Computed values

HSE06 hybrid DFT gives Sr9Cd4Bi9 (#55) (+2% biaxial strain in the (010) plane) a density of states within about 0.4 eV of the Fermi level of 0.248 states/eV per atom, an energy relative to the unstrained cell of 5.086 meV/atom and a mean in-plane stress, positive in tension of 1.117 GPa.

r2SCAN meta-GGA gives HfZr2Pd4As4 (#6) (+2.25% uniaxial strain along [001]) (remark: doubtful: the average over energy may be far from the value at the Fermi level itself, and can even change the other way) a density of states within about 0.4 eV of the Fermi level of 0.208 states/eV per atom.

DFT-LDA gives Fe9Co2Mn (#123) a density of states within about 0.4 eV of the Fermi level of 1.114 states/eV per atom, a spin polarisation near the Fermi level of 13.77 % and a largest spin moment on one atom of 2.496 μB.

TASK gives CoPt6Pd5 (#65) a density of states within about 0.4 eV of the Fermi level of 1.061 states/eV per atom, a spin polarisation near the Fermi level of -36.46 % and a largest spin moment on one atom of 2.429 μB.

PBEsol+SOC predicts that UPt2Ge2 (#139) has a density of states within about 0.4 eV of the Fermi level of 1.473 states/eV per atom, a largest spin moment on one atom of 1.851 μB and a largest orbital moment on one atom, in size of 2.637 μB.

r2SCAN meta-GGA predicts that Fe5CoRh2 (#139) has a density of states within about 0.4 eV of the Fermi level of 0.416 states/eV per atom, a spin polarisation near the Fermi level of -42.87 % and a largest spin moment on one atom of 3.120 μB.

rev-vdW-DF2 gives Sn3VSe3Te5 (#156) (on the lattice of Mo3VSe3Te5) a density of states within about 0.4 eV of the Fermi level of 0.678 states/eV per atom, a spin polarisation near the Fermi level of -3.39 % and a largest spin moment on one atom of 0.563 μB.

rVV10 predicts that HfVSe3Te (Pm) has a density of states within about 0.4 eV of the Fermi level of 0.550 states/eV per atom, a spin polarisation near the Fermi level of 66.27 % and a largest spin moment on one atom of 1.392 μB.

r2SCAN meta-GGA predicts that ScIn2SiS2 (C2/c) (at 4 GPa) has a density of states within about 0.4 eV of the Fermi level of 0.266 states/eV per atom.

AM05 gives Pd3Te8 (R-3) (+2.4% uniaxial strain along [0001], other dimensions held) a density of states within about 0.4 eV of the Fermi level of 0.541 states/eV per atom.

vdW-DF-cx gives nickel digermanide (NiGe2) (#64) a density of states within about 0.4 eV of the Fermi level of 0.369 states/eV per atom.

r2SCAN meta-GGA gives Co3PtNi2 (#141) (-1.2% biaxial strain in the (001) plane) a density of states within about 0.4 eV of the Fermi level of 0.854 states/eV per atom, a spin polarisation near the Fermi level of -70.62 % and a largest spin moment on one atom of 1.960 μB.

DFT (PBEsol) predicts that MgNi2O5 (#63) (spins alternating (110) planes) has a density of states within about 0.4 eV of the Fermi level of 0.547 states/eV per atom, a largest spin moment on one atom of 0.635 μB and an energy relative to the ferromagnetic start of -11.51 meV per Ni atom.

r2SCAN meta-GGA predicts that HfFeCoSi (P4222) has a density of states within about 0.4 eV of the Fermi level of 0.427 states/eV per atom, a spin polarisation near the Fermi level of 45.28 % and a largest spin moment on one atom of 0.809 μB.

DFT-LDA gives MnCoB2 (#26) (at 6 GPa) a density of states within about 0.4 eV of the Fermi level of 0.862 states/eV per atom, a spin polarisation near the Fermi level of -14.65 % and a largest spin moment on one atom of 1.366 μB.

BEEF-vdW predicts that Zr3As (#82) (on the lattice of Zr3Sb) has a density of states within about 0.4 eV of the Fermi level of 0.929 states/eV per atom.

optB88-vdW predicts that ZrNbFe2P2 (Pmn21) (remark: doubtful: the average over energy may be far from the value at the Fermi level itself, and can even change the other way) has a density of states within about 0.4 eV of the Fermi level of 0.648 states/eV per atom.

r2SCAN meta-GGA predicts that YSc3Pd8Cu4 (#71) (-1.5% uniaxial strain along [001]) has a density of states within about 0.4 eV of the Fermi level of 0.311 states/eV per atom, an energy relative to the unstrained cell of 1.722 meV/atom and a uniaxial stress, positive in tension of -2.215 GPa.

HSE06 hybrid DFT gives NiPdAuZn3 (#139) (+1.5% biaxial strain in the (110) plane, other dimensions held) a density of states within about 0.4 eV of the Fermi level of 0.240 states/eV per atom, an energy relative to the unstrained cell of 5.839 meV/atom and a mean in-plane stress, positive in tension of 4.320 GPa.

r2SCAN+SOC gives BaLuP2O8 (#164) (at 8 GPa) a density of states within about 0.4 eV of the Fermi level of 0.783 states/eV per atom.

r2SCAN meta-GGA predicts that Y7Ni2TeSe (#44) (-0.5% uniaxial strain along [001]) (remark: doubtful: the average over energy may be far from the value at the Fermi level itself, and can even change the other way) has a density of states within about 0.4 eV of the Fermi level of 0.835 states/eV per atom.

TASK predicts that InCuO (#11) has a density of states within about 0.4 eV of the Fermi level of 0.077 states/eV per atom.

TASK predicts that Ni4AgPdSn8 (#12) has a density of states within about 0.4 eV of the Fermi level of 0.320 states/eV per atom.

TM predicts that Ir4CuNi3 (#42) has a density of states within about 0.4 eV of the Fermi level of 1.291 states/eV per atom.

HSE06 hybrid DFT gives FeCo6Ga3 (P21/m) (+1.5% uniaxial strain along [100]) a density of states within about 0.4 eV of the Fermi level of 0.282 states/eV per atom, a spin polarisation near the Fermi level of -15.38 % and a largest spin moment on one atom of 3.265 μB.

PBEsol+SOC predicts that MnAl3 (P42/mnm) (+1.6% biaxial strain in the (001) plane) has a density of states within about 0.4 eV of the Fermi level of 0.386 states/eV per atom, a largest spin moment on one atom of 0.979 μB and a largest orbital moment on one atom, in size of 0.015 μB.

mBEEF predicts that Ti3NbMn4 (#69) has a density of states within about 0.4 eV of the Fermi level of 1.094 states/eV per atom.

r2SCAN meta-GGA gives Ta2CrFe (#225) a density of states within about 0.4 eV of the Fermi level of 0.445 states/eV per atom.

r2SCAN meta-GGA predicts that Ag2SnBiTe4 (#10) has a density of states within about 0.4 eV of the Fermi level of 0.268 states/eV per atom.

OFR2 gives Cr3MnSe8 (#166) a density of states within about 0.4 eV of the Fermi level of 0.514 states/eV per atom, a spin polarisation near the Fermi level of 61.48 % and a largest spin moment on one atom of 3.095 μB.

rev-vdW-DF2 gives Zn2SbMn3O8 (#166) (remark: not the ground state) a density of states within about 0.4 eV of the Fermi level of 0.269 states/eV per atom, a spin polarisation near the Fermi level of 80.10 % and a largest spin moment on one atom of 4.138 μB.

r2SCAN meta-GGA predicts that Ba3WN3 (Cmcm) has a density of states within about 0.4 eV of the Fermi level of 0.369 states/eV per atom.